Simulation summary

1. TiSi (titanium monosilicide) [Pnma], vacancy-assisted Pt migration, on Ti's site, paired with a vacancy of Ti, axes b < c < a, rich limits set by the pure elements or spontaneous vacancies, ignoring other compounds: r2SCAN (remark: this method missed its lab check; diffusion in real samples may be far faster) E_a for diffusion, equilibrium c_v, Ti-rich 6.16 eV, E_a for diffusion, equilibrium c_v, Si-rich 4.55 eV
2. the gas-phase protolysis Sn(CH3)3(NH2) + NH3 → Sn(CH3)2(NH2)2 + CH4: CCSD(T)//ωB97X-D3(BJ) (remark: the same calculation in ωB97M-V missed its lab check on activation energies; its basis overbinds saddles with such heavy atoms, so the barrier is probably too low) Δ‡H at 298 K (singlet PES, referenced to separated reactants) 162.0 kJ mol⁻¹
3. 4H-SiC [P63mc], P on Si's site next to Ti on Si's site, in its lowest form at each charge: HSE06 (remark: not checked against measurements) (+/0) level relative to the valence band maximum 2.44 eV, pressure coefficient of ε(+1/0) − E_V 13 meV/GPa, pressure coefficient of the (+1/0) transition level relative to the conduction band, as depth below the CBM -10 meV/GPa
4. AlN (aluminum nitride), Zn_Al-Si_Al associate, charge +1, C1 symmetry: r2SCAN average Si–N bond length over 4 bonds to the defect Si 1.772 Å, net integrated spin magnetization 1 μB
5. gaseous SiPhF3, name: trifluoro(phenyl)silane: CCSD(T)//ωB97X-D3(BJ) (remark: not checked against measurements; the ion is at best metastable; a dipole-bound anion wouldn't show in this basis) electron affinity E(optimized neutral) − E(optimized anion) -0.08 eV
6. loss of H⁺ and H₂O from [Co(C₃H₃O₄)(H₂O)₅]²⁺ to give [Co(C₃H₂O₄)(H₂O)₄]⁺ in aqueous solution, ligand, in any protonation state: malonate: PBE0-D3(BJ)/SMD//B3LYP-D4 with 12 explicit outer waters (remark: the same calculation in ωB97M-V/SMD missed its lab check; the method's mean absolute error on like measurements is 2.2 log units; a structure keeps a stray imaginary mode) acid dissociation exponent at 25 °C -6.4
7. Au (gold) [Fm-3m], vacancy-assisted Os migration, on Au's site, paired with a vacancy of Au: PBEsol on r²SCAN geometries (remark: not checked against measurements; a moment differs between the k-meshes) E_m (3D) 1.82 eV, solute–vacancy binding energy (positive = attractive) 0.02 eV
8. the reaction Ni(cyclo[CCHCHCHCH])(NO)* → Ni(NO)* + cyclo[CCHCHCHCH]* on Ni/Si-terminated NiSi(010) (axes b < a < c): rev-vdW-DF2 (remark: this method missed its lab check; an adsorbate's ring lies on the surface, and has nearly left its metal) activation energy from the adsorbed reactant 0.11 eV